[DFT (r2SCAN)] Ir [Fm-3m], tantalum replacing iridium at the intrinsic stacking fault on the (111) plane (remark: not checked against measurements): segregation energy at the site closest to the fault plane (negative = bound) = -0.334 eV